Computed values

Task: estimate the HSE12 result for the (010) face of Cu$_2$TeSe$_3$ in #9 (t$_{film}$ = 5.7 Å).
Answer: electron affinity (EA) 4.48 eV

Task: estimate the r2SCAN+rVV10 result for a neutral In self-interstitial in InGa$_4$AlSb$_6$ in #3 (relative to the pure elements, supercell of 24 atoms) (remark: doubtful: it includes the strain energy of another functional's geometry).
Answer: formation energy 2.13 eV

Task: estimate the PBEsol result for a neutral Te vacancy defect in a sheet of In$_2$TeS (simulation box of 36 atoms) (remark: doubtful).
Answer: E$_{vac}$ − E$_{VBM}$ 5.81 eV

Task: estimate the r2SCAN result for a neutral P vacancy defect (site 3 of 4) in InAl$_2$P$_3$ in #146 (relative to the pure elements, supercell of 48 atoms).
Answer: formation energy 4.23 eV

Task: estimate the PBEsol result for ScCu$_3$Ga$_2$ in #194.
Answer: elastic constant C$_{33}$ 183.6 GPa, elastic constant C$_{44}$ 51.51 GPa, Poisson's ratio from the Hill-averaged bulk and shear moduli 0.304, speed of sound (longitudinal, polycrystalline) 5.138 km s⁻¹, polycrystalline transverse sound velocity 2.729 km s⁻¹ and θ$_D$ from the mean sound velocity 375.2 K

Task: estimate the MGGAC result for the (110) face of MgHf$_2$Ir$_3$ in #123 (t$_{film}$ = 6.7 Å) (remark: doubtful).
Answer: DOS near E$_F$ (about ±0.2 eV) 0.528 states/eV per atom

Q: What does LDA give for a neutral Zn vacancy (site 1 of 3) in CdHg2Zn3Te6 in Cm (36-atom cell)?
A: The calculated largest gap near E$_F$ is 0.444 eV and the calculated electronic gap between occupied and empty levels is 0.000 eV.

Q: What does OFR2 give for the (001) face of Ba$_2$ScO$_4$ in #139 (t$_{film}$ = 19.8 Å)?
A: The calculated band-gap energy is 0.00 eV.

Task: estimate the r2SCAN result for Ir$_3$Rh$_5$Co$_8$ in #156.
Answer: DOS near E$_F$ (about ±0.4 eV) 0.961 states/eV per atom, spin polarisation in the vicinity of the Fermi level -30.03 % and largest atomic spin magnetic moment 2.067 Bohr magnetons

Task: estimate the PBEsol result for the (010) face of NbFeGe in #62 (t$_{film}$ = 9.5 Å).
Answer: DOS near E$_F$ (about ±0.2 eV) 0.843 states/eV per atom, spin polarisation in the vicinity of the Fermi level -6.35 % and largest atomic spin magnetic moment 2.257 Bohr magnetons

Q: What does HSE06 give for Au2CuZn4 in R-3m (remark: doubtful)?
A: The DOS near E$_F$ (about ±0.4 eV) is 0.216 states/eV per atom.

Q: What does r2SCAN give for the (010) face of Zn$_3$Se$_2$Te in #9 (t$_{film}$ = 12.3 Å)?
A: The electron affinity (EA) is 3.59 eV.

Task: estimate the HSE06 result for the (100) face of NbRhNi in #38 (t$_{film}$ = 5.8 Å).
Answer: vacuum work function 4.26 eV

Task: estimate the r2SCAN result for a neutral Ga vacancy defect (site 2 of 2) in InGaP$_2$ in #8 (simulation box of 32 atoms).
Answer: calculated largest gap near E$_F$ 1.401 eV and calculated electronic gap between occupied and empty levels 0.000 eV
In experiments on undoped InGaP2 (phase not stated), the band gap is 1.86 eV (lattice-matched to GaAs; varies with ordering).

Q: What does HSE06 give for Zn$_2$ZrF$_8$ in #12?
A: The a-axis lattice constant is 9.486 Å, the b lattice parameter is 7.026 Å, the unit-cell edge length c is 4.316 Å, the calculated density is 4.323 g cm⁻³, the average distance from each atom to its closest neighbor is 1.999 Å and the lattice parameter β (conventional cell) is 92.82 deg.

Q: What does PBEsol give for Zr2V3Ir in R-3m?
A: The arithmetic mean of the Voigt and Reuss shear moduli is 69.97 GPa, the E$_{VRH}$ is 187.1 GPa, the elastic constant C$_{11}$ is 268.1 GPa, the elastic constant C$_{12}$ is 133.8 GPa, the elastic constant C$_{13}$ is 156.4 GPa and the elastic constant C$_{33}$ is 303.4 GPa.